Calculations on cubic PbTiO3 (Pm-3m) with DFT (PBEsol) (remark: doubtful) yield a mean electron effective mass of 0.64 electron masses.

Calculations on manganese tin molybdenum oxide (Mn2SnMoO7) (#8) with DFT-LDA (remark: doubtful: the gap is so narrow that the bands may be inverted) yield a mean electron effective mass of 1.55 electron masses.

With PBEsol+D3, we obtain for GaAlP2 (Cm) (remark: doubtful) a mean electron effective mass of 0.34 electron masses.

Calculations on Y2Sc4InN7 (R3m) (+3% biaxial strain in the (11-20) plane) with DFT (PBE) (remark: doubtful: the gap is so narrow that the bands may be inverted) yield a mean electron effective mass of 0.30 electron masses.

With r2SCAN meta-GGA, we obtain for a nanosheet of ordered WS0.5Se1.5 (+2% uniaxial strain in its plane, at right angles to a shortest lattice vector) a mean electron effective mass of 0.31 electron masses.

Calculations on a sheet of InS (+2.4% uniaxial strain along a shortest lattice vector, other dimensions held) with DFT (PBEsol) yield a mean electron effective mass of 0.23 electron masses.

With DFT (PBE), we obtain for tin cadmium zinc oxide (SnCdZn2O4) (#6) a mean electron effective mass of 0.67 electron masses.

With DFT (PBE), we obtain for Ga5P3As2 (R3m) a mean electron effective mass of 0.06 electron masses.

With GLLB-SC, we obtain for elpasolite Cs2LiYCl6 (Fm-3m) a mean electron effective mass of 1.17 electron masses.

With BLYP, we obtain for ordered Sn0.2Si0.8C (#119) a mean electron effective mass of 0.31 electron masses.

With DFT (PBE), we obtain for baddeleyite-type HfO2 (-3% biaxial strain in the (100) plane) (remark: doubtful) a mean electron effective mass of 1.76 electron masses.

With PBE+D3(BJ), we obtain for ordered BeI1.25Br0.75 (#1) (-1.5% biaxial strain in the (001) plane) a mean electron effective mass of 0.91 electron masses.

With DFT (PBE), we obtain for Ge3TiO8 (#65) a mean electron effective mass of 0.20 electron masses.

With DFT (PBEsol), we obtain for GeO2 (#56) (+4.5% biaxial strain in the (001) plane, other dimensions held) a mean electron effective mass of 0.36 electron masses.

Calculations on tungsten oxide (WO3) (#221) with DFT (PBE) (remark: doubtful) yield a mean electron effective mass of 0.24 electron masses. Measurements on WO3 (P21/c) find an electron mass of 0.9 m_e (298 K, approximate value).

With PBE+D4, we obtain for cubic perovskite LaAlO3 (+2% biaxial strain in the (111) plane, other dimensions held) a mean electron effective mass of 0.59 electron masses.

With DFT (PBEsol), we obtain for HfSiO4 (F-43m) a mean electron effective mass of 0.65 electron masses.

Calculations on BiGaO3 (Imma) with DFT (PBEsol) yield a mean electron effective mass of 0.28 electron masses.

Calculations on YScO3 (P63/mmc) (-0.8% uniaxial strain along [1-100]) with DFT (PBE) yield a mean electron effective mass of 0.92 electron masses.

With PBE+D3(BJ), we obtain for Ga6Te2Se3S (Cm) a mean electron effective mass of 0.14 electron masses.

With LAK, we obtain for ordered HfSn0.5Si0.5O4 (#119) (-4.5% biaxial strain in the (110) plane) a mean electron effective mass of 0.59 electron masses.

With DFT (PBE), we obtain for MgCd3Zn2O6 (Cm) a mean electron effective mass of 0.11 electron masses.

Calculations on MgZn2S2Te (#44) with DFT (PBEsol) yield a mean electron effective mass of 0.15 electron masses.

With optB88-vdW, we obtain for cubic CsSnCl3 a mean electron effective mass of 0.20 electron masses.

With PBE+D3(BJ), we obtain for ordered GaTe0.375Se0.375S0.25 (#8) a mean electron effective mass of 0.14 electron masses.

Calculations on ordered GeZr0.5Ti0.5O4 (#3) with r2SCAN meta-GGA yield a mean electron effective mass of 1.79 electron masses.

With DFT-LDA, we obtain for Cu3NbSe2S2 (Cmm2) (-1% biaxial strain in the (001) plane) a mean electron effective mass of 1.10 electron masses.

Calculations on As3SbSeTe5 (#8) with DFT (PBEsol) (remark: doubtful: the gap is so narrow that the bands may be inverted) yield a mean electron effective mass of 0.12 electron masses.

Calculations on ordered Mg0.25Cd0.125Zn0.625O (#160) with DFT (PBE) yield a mean electron effective mass of 0.19 electron masses.

With GLLB-SC, we obtain for ordered Ga0.5Al0.5N (#156) (+1.6% biaxial strain in the (0001) plane, other dimensions held) a mean electron effective mass of 0.26 electron masses.

Calculations on lutetium bismuth gallium oxide (LuBiGa2O6) (#123) with r2SCAN meta-GGA yield a mean electron effective mass of 0.36 electron masses.

Calculations on WMoSe2Te2 (P3m1) (+2.25% biaxial strain in the (0001) plane) with DFT (PBEsol) (remark: doubtful) yield a mean electron effective mass of 0.53 electron masses.